Computed values

According to r²SCAN, perovskite SrHfS3 (space group Pnma) has a wavenumber of the most intense Raman band of 167 cm⁻¹, an area percentage of the strongest Raman peak of 21, a scattering efficiency per unit path length and solid angle of the strongest Raman peak of 390 ×10⁻⁹ per cm per sr, a total Raman efficiency S_tot of 1900 ×10⁻⁹ per cm per sr and an average electronic dielectric constant of 7.33.
At the r²SCAN level, Ag2BiAlS4 (space group Pmn21) shows a wavenumber of the most intense Raman band of 226 cm⁻¹, an area percentage of the strongest Raman peak of 23, a scattering efficiency per unit path length and solid angle of the strongest Raman peak of 2000 ×10⁻⁹ per cm per sr, a total Raman efficiency S_tot of 8800 ×10⁻⁹ per cm per sr and an average electronic dielectric constant of 6.92.
According to r²SCAN+rVV10 and r²SCAN, ZnIn4P4S (space group R3m) has a wavenumber of the most intense Raman band of 329 cm⁻¹, an area percentage of the strongest Raman peak of 22, a scattering efficiency per unit path length and solid angle of the strongest Raman peak of 850 ×10⁻⁹ per cm per sr, a total Raman efficiency S_tot of 3900 ×10⁻⁹ per cm per sr and an average electronic dielectric constant of 8.71.
At the r²SCAN level, rhombohedral Zn3InGaO6 (space group R3m, No. 160) shows a wavenumber of the most intense Raman band of 638 cm⁻¹, an area percentage of the strongest Raman peak of 29, a scattering efficiency per unit path length and solid angle of the strongest Raman peak of 46 ×10⁻⁹ per cm per sr, a total Raman efficiency S_tot of 160 ×10⁻⁹ per cm per sr and an average electronic dielectric constant of 4.12.
According to r²SCAN+rVV10 and r²SCAN, monoclinic PtP2S6 (space group C2, No. 5) has a wavenumber of the most intense Raman band of 313 cm⁻¹, an area percentage of the strongest Raman peak of 27, a scattering efficiency per unit path length and solid angle of the strongest Raman peak of 9000 ×10⁻⁹ per cm per sr, a total Raman efficiency S_tot of 33000 ×10⁻⁹ per cm per sr and an average electronic dielectric constant of 8.42.
At the r²SCAN+rVV10 and r²SCAN level, monoclinic LaGaSe2 (space group Cm, No. 8) shows a wavenumber of the most intense Raman band of 127 cm⁻¹, an area percentage of the strongest Raman peak of 20, a scattering efficiency per unit path length and solid angle of the strongest Raman peak of 12000 ×10⁻⁹ per cm per sr, a total Raman efficiency S_tot of 59000 ×10⁻⁹ per cm per sr and an average electronic dielectric constant of 11.53.
According to r²SCAN+rVV10 and r²SCAN, orthorhombic Sr2SiSe4 (space group Ama2, No. 40) has a wavenumber of the most intense Raman band of 218 cm⁻¹, an area percentage of the strongest Raman peak of 45, a scattering efficiency per unit path length and solid angle of the strongest Raman peak of 850 ×10⁻⁹ per cm per sr, a total Raman efficiency S_tot of 1900 ×10⁻⁹ per cm per sr and an average electronic dielectric constant of 5.09.
According to r²SCAN, cubic Rb2B12H12 (rubidium dodecahydro-closo-dodecaborate) (space group Fm-3, No. 202) has a wavenumber of the most intense Raman band of 2595 cm⁻¹, an area percentage of the strongest Raman peak of 30, a scattering efficiency per unit path length and solid angle of the strongest Raman peak of 210 ×10⁻⁹ per cm per sr, a total Raman efficiency S_tot of 700 ×10⁻⁹ per cm per sr and an average electronic dielectric constant of 2.49.
At the r²SCAN level, D03 LaMg3 shows a wavenumber of the most intense Raman band of 188 cm⁻¹.
According to r²SCAN, tetragonal Ag4SiO4 (silver orthosilicate) (space group P42/n, No. 86) has a wavenumber of the most intense Raman band of 279 cm⁻¹, an area percentage of the strongest Raman peak of 45, a scattering efficiency per unit path length and solid angle of the strongest Raman peak of 1500 ×10⁻⁹ per cm per sr, a total Raman efficiency S_tot of 3300 ×10⁻⁹ per cm per sr and an average electronic dielectric constant of 5.32.
According to r²SCAN, monoclinic Ge2SiO6 (space group C2/c, No. 15) has a wavenumber of the most intense Raman band of 440 cm⁻¹, an area percentage of the strongest Raman peak of 54, a scattering efficiency per unit path length and solid angle of the strongest Raman peak of 120 ×10⁻⁹ per cm per sr, a total Raman efficiency S_tot of 220 ×10⁻⁹ per cm per sr and an average electronic dielectric constant of 2.49.
According to r²SCAN, hexagonal Sr3GaN3 (space group P63/m, No. 176) has a wavenumber of the most intense Raman band of 135 cm⁻¹, an area percentage of the strongest Raman peak of 36, a scattering efficiency per unit path length and solid angle of the strongest Raman peak of 1300 ×10⁻⁹ per cm per sr, a total Raman efficiency S_tot of 3500 ×10⁻⁹ per cm per sr and an average electronic dielectric constant of 6.07.
At the r²SCAN level, hexagonal MoO3 (molybdenum trioxide) (space group P63, No. 173) shows a wavenumber of the most intense Raman band of 801 cm⁻¹, an area percentage of the strongest Raman peak of 25, a scattering efficiency per unit path length and solid angle of the strongest Raman peak of 3400 ×10⁻⁹ per cm per sr, a total Raman efficiency S_tot of 14000 ×10⁻⁹ per cm per sr and an average electronic dielectric constant of 5.64. Experimentally, MoO3 (Pnma) has an electronic permittivity of 5.31.
According to r²SCAN, orthorhombic PrBS3 (space group Pna21, No. 33) has a wavenumber of the most intense Raman band of 172 cm⁻¹, an area percentage of the strongest Raman peak of 10, a scattering efficiency per unit path length and solid angle of the strongest Raman peak of 150 ×10⁻⁹ per cm per sr, a total Raman efficiency S_tot of 1400 ×10⁻⁹ per cm per sr and an average electronic dielectric constant of 6.08.
According to r²SCAN, monoclinic La2W3O12 (lanthanum(III) tungstate) (space group C2/c, No. 15) has a wavenumber of the most intense Raman band of 939 cm⁻¹, an area percentage of the strongest Raman peak of 18, a scattering efficiency per unit path length and solid angle of the strongest Raman peak of 190 ×10⁻⁹ per cm per sr, a total Raman efficiency S_tot of 1100 ×10⁻⁹ per cm per sr and an average electronic dielectric constant of 3.74.
At the r²SCAN level, orthorhombic Nb2Te3O11 (space group P21212, No. 18) shows a wavenumber of the most intense Raman band of 681 cm⁻¹, an area percentage of the strongest Raman peak of 31, a scattering efficiency per unit path length and solid angle of the strongest Raman peak of 1100 ×10⁻⁹ per cm per sr, a total Raman efficiency S_tot of 3500 ×10⁻⁹ per cm per sr and an average electronic dielectric constant of 4.49.